## InGaAl₅P₇ (R3m)
LDA results
remark: doubtful: it includes the strain energy of another functional's geometry
energy of formation: -0.51 eV per atom

## InYGa (P-62m)
r2SCAN results
energy of formation: -0.61 eV per atom

## YCuS₂ (C2/m)
SevenNet-l3i5 (machine-learned potential) results
energy of formation: -1.39 eV per atom

## Cd₄SnSTe₄ (R-3m)
PBEsol results
energy of formation: -0.31 eV per atom

## Ti₆CoAg (I4/mmm)
PBEsol results
energy of formation: -0.05 eV per atom

## NaAlSTe (I2₁2₁2₁)
LDA results
remark: doubtful: it includes the strain energy of another functional's geometry
energy of formation: -0.95 eV per atom

## SnSTe (I2₁2₁2₁)
MACE-MPA-0 (machine-learned potential) results
energy of formation: -0.20 eV per atom

## Fe₇Mn₃PdNi₃ (P4mm)
r2SCAN results
remark: doubtful
energy of formation: 0.00 eV per atom

## Sr4TiRuO8 (Cmmm)
LAK results
remark: doubtful: it includes the strain energy of another functional's geometry
energy of formation: -2.93 eV per atom

## MnAg₅ (Cmmm)
r2SCAN results
energy of formation: 0.03 eV per atom

## Sr₂AuSn (Amm2)
PBEsol results
energy of formation: -0.65 eV per atom

## In3Se2S (P3m1)
rev-vdW-DF2 results
energy of formation: -0.53 eV per atom

## Ag₂GaAsSe₄ (I-4)
SCAN+rVV10 results
energy of formation: -0.18 eV per atom

## Mn₄Pd₈MgInBi₂ (C2/m)
HSE06 results
energy of formation: -0.66 eV per atom

## TiVNb₂S₈ (P-3m1)
LDA results
remark: doubtful: it includes the strain energy of another functional's geometry
energy of formation: -1.18 eV per atom

## Cs5AuAs2 (R-3m)
HSE06 results
energy of formation: -0.43 eV per atom

## MgVIr₄Ga₂ (P4/mmm)
LDA results
energy of formation: -0.43 eV per atom

## Ti₂Co₂Cu₂GaAl (P-4m2)
SevenNet-l3i5 (machine-learned potential) results
remark: doubtful: it relaxed to a cell whose proportions differ from the given one's by over 8%
energy of formation: -0.43 eV per atom

## C8H4Cr2O8P2 (Cmce)
rVV10 results
energy of formation: -0.68 eV per atom

## WV₂S₄Se₂ (P-6m2)
HSE06+D3(BJ) results
remark: doubtful: it includes the strain energy of another functional's geometry
energy of formation: -0.92 eV per atom

## Zr₂TiSnS₈ (P-3m1)
HSE06 results
remark: doubtful: it includes the strain energy of another functional's geometry
energy of formation: -1.29 eV per atom

## Ta2SnS4Te2 (P3m1)
GAM results
remark: doubtful: it includes the strain energy of another functional's geometry
energy of formation: -0.31 eV per atom

## Sr2AuAl (R3m)
LDA results
energy of formation: -0.49 eV per atom

## NbCu (P4/nmm)
SevenNet-l3i5 (machine-learned potential) results
energy of formation: 0.06 eV per atom